First-principles data

Compound, Symmetry, Theory, Result
Ti3NiZn2, "P4/mmm, tetragonal", r2SCAN meta-GGA, interband ε2 (0.5 eV) 41; interband ε2 (0.75 eV) 35; interband ε2 (1 eV) 33; interband ε2 (1.25 eV) 32; interband ε2 (1.5 eV) 25; interband ε2 (2 eV) 20
ScCo6Ga6, "Immm, orthorhombic", r2SCAN meta-GGA, mean Bader basin volume (Sc) 11.1 Å³; mean Bader basin volume (Co) 12.5 Å³; mean Bader basin volume (Ga) 14.6 Å³
CaHf(SO4)3, "R3c, rhombohedral", r2SCAN meta-GGA, electron effective mass 4.60 m_e
PbLaPaO2, "I4mm, tetragonal", r2SCAN meta-GGA, magnetisation 0.10 T; spin polarisation at Fermi level 71 %
Ba2Cd2O2SeS, "P3m1, trigonal", r²SCAN+rVV10, electron density of states mass 0.27 m_e; effective density of conduction states at 300 K 3.6e+18 per cm³; distance to the next conduction band 0.56 eV; hole mass 1.1 m_e; hole density of states mass 2.4 m_e; effective density of valence states at 300 K 9.5e+19 per cm³
Na2FeSe2, "Ibam, orthorhombic", r2SCAN meta-GGA, magnetic moment 0.00 μB/atom
Y2PoO2, "I4/mmm, tetragonal", r²SCAN shifted to the HSE06 gap, refractive index at long wavelengths 2.69; electronic permittivity 7.26; refractive index at 589 nm 3.05; birefringence at long wavelengths 0.351; birefringence at 589 nm 0.651; onset of direct absorption at 1 per μm 2.39 eV
Ba2Al2Si3, C2/m, r2SCAN meta-GGA, mean Bader basin volume (Ba) 28.6 Å³; mean Bader basin volume (Al) 10.5 Å³; mean Bader basin volume (Si) 37.0 Å³
Sc4Pd3Ga, "R-3m, rhombohedral", r2SCAN meta-GGA, colour CIELAB (L*) 69; colour CIELAB (a*) 6; colour CIELAB (b*) 14; colour CIELAB (C*) 15
Sc4SbSe2, "Cmcm, orthorhombic", r2SCAN meta-GGA, states at Fermi level with spin-orbit coupling 0.61 per eV per atom
C18H10BrFNNiS10, "P1, triclinic", r²SCAN+rVV10 shifted to the HSE06 gap, refractive index at long wavelengths 2.40; electronic permittivity 5.74; refractive index at 589 nm 1.98; birefringence at long wavelengths 1.288; birefringence at 589 nm 0.532; onset of direct absorption at 1 per μm 0.85 eV
Cs2B12Cl12, Fm-3, r²SCAN+rVV10 shifted to the HSE06 gap, onset of direct absorption at 10 per μm 6.87 eV; direct absorption at 589 nm 0.00 per μm; efficiency of an ideal solar cell 0.5 μm thick by direct absorption 0.0 %